DFT results

* Tl₂TeO₄ in I4/mmm: LMBJ hole effective mass m_h* harmonically averaged over directions 0.907 mₑ
* Cs3BiAs6Se12 in P-3: PBEsol (remark: doubtful) hole effective mass m_h* harmonically averaged over directions 1.214 mₑ
* PbAg2GeO4 in I222, at 16 GPa: vdW-DF-C09 hole effective mass m_h* harmonically averaged over directions 0.763 mₑ
* AlGa₂Sb₂P in Imm2: LDA hole effective mass m_h* harmonically averaged over directions 0.135 mₑ
* Sr2CdO3 in I4/mmm: TASK (remark: doubtful) hole effective mass m_h* harmonically averaged over directions 1.347 mₑ
* MgCdZnHgTe4 in Pmm2, +1% uniaxial strain along [010]: r2SCAN hole effective mass m_h* harmonically averaged over directions 0.233 mₑ, energy difference ΔE with respect to the unstrained lattice 0.411 meV per atom, longitudinal stress in uniaxial tension (+) or compression (−) 0.431 GPa
* Mg₄Hg₂S₃Se₃ in P3m1: r2SCAN hole effective mass m_h* harmonically averaged over directions 0.417 mₑ
* Rb2MgPo2 in Ibam: N12 hole effective mass m_h* harmonically averaged over directions 1.317 mₑ
* NiSrO₃ in P6₃mc, -2.25% biaxial strain in the (11-20) plane, other dimensions held: r2SCAN (remark: doubtful) hole effective mass m_h* harmonically averaged over directions 3.847 mₑ
* Ta₄SrO₁₁ in P6₃22, +1% uniaxial strain along [1-100]: PBEsol hole effective mass m_h* harmonically averaged over directions 1.279 mₑ, energy difference ΔE with respect to the unstrained lattice 0.121 meV per atom, longitudinal stress in uniaxial tension (+) or compression (−) 0.429 GPa
* SnMgCs₂S₄ in I4̄2m: PBEsol hole effective mass m_h* harmonically averaged over directions 0.758 mₑ, polycrystalline shear modulus in the Voigt-Reuss-Hill approximation 12.57 GPa, modulus of elasticity (Hill average) 32.09 GPa, c11 43.02 GPa, c12 9.22 GPa
* SnGeSSe in Pm: r2SCAN+rVV10 hole effective mass m_h* harmonically averaged over directions 0.804 mₑ
* CH₈N₄O₄S in P1̄: r2SCAN+D3(BJ) (remark: doubtful) hole effective mass m_h* harmonically averaged over directions 4.939 mₑ
* AlPGeS in P3m1, on the lattice of AlPSiS: r2SCAN+D3(BJ) hole effective mass m_h* harmonically averaged over directions 0.452 mₑ, polycrystalline shear modulus in the Voigt-Reuss-Hill approximation 24.59 GPa, modulus of elasticity (Hill average) 62.13 GPa, c11 156.9 GPa, c12 37.73 GPa
* C5FeO5 in C2/c, at 1 GPa: TASK (remark: doubtful) hole effective mass m_h* harmonically averaged over directions 7.803 mₑ
* Cd₂K₂STeSe in Cm, -0.75% biaxial strain in the (001) plane: PBEsol (remark: doubtful) hole effective mass m_h* harmonically averaged over directions 0.464 mₑ